Sr2AlGe2 (strontium aluminum germanide) (C2/m); r²SCAN; calculated band gap: 0.00 eV
intermetallic BaBi2 (P21/m); r²SCAN+rVV10; electrons per atom (filled shells, Ba 5p): 6.0; band centre from the Fermi level (filled shells, Ba 5p): -14.13 eV; electrons per atom (filled shells, Bi 6s): 1.9; band centre from the Fermi level (filled shells, Bi 6s): -10.88 eV; electrons per atom (filled shells, Bi 6p): 3.7; band centre from the Fermi level (filled shells, Bi 6p): -2.42 eV
intermetallic Sc2RhCuAl4 (Amm2); r²SCAN; colour CIELAB (L*): 78; colour CIELAB (a*): 0.00; colour CIELAB (b*): 7; colour CIELAB (C*): 7
MnRbSbSe3 (Cmc21); r²SCAN+rVV10; electrons per atom (filled shells, Rb 4p): 6.0; band centre from the valence band top (filled shells, Rb 4p): -11.23 eV; electrons per atom (filled shells, Mn 3d): 5.3; band centre from the valence band top (filled shells, Mn 3d): -3.02 eV; electrons per atom (filled shells, Sb 5s): 1.9; band centre from the valence band top (filled shells, Sb 5s): -8.42 eV
K2IrOs3O12 (potassium iridium osmium oxide) (C2); HSE; calculated band gap: 0.07 eV
BrCl4Pu2 (R-3m); r²SCAN+U; formation energy: -2.31 eV per atom
CN4Ti8 (R-3m); r²SCAN; states at the Fermi level: 0.53 per eV per atom
intermetallic Zr5Co2Ir (I4/mcm); r²SCAN; colour CIELAB (L*): 80; colour CIELAB (a*): 1; colour CIELAB (b*): 3; colour CIELAB (C*): 3
Ag5S4Sb (Immm); r²SCAN; mean Bader charge (Ag): 0.40 e; mean Bader charge (Sb): 1.30 e; mean Bader charge (S): -0.83 e
intermetallic Ca2LaMg2 (Cmcm); r²SCAN; formation energy: -0.04 eV per atom
intermetallic Sc3Mo (Pnma); r²SCAN; colour CIELAB (L*): 83; colour CIELAB (a*): -2; colour CIELAB (b*): 1; colour CIELAB (C*): 2
Cd2MnPuO6 (cadmium manganese plutonium oxide) (R-3); r²SCAN+U; magnetisation: 0.65 T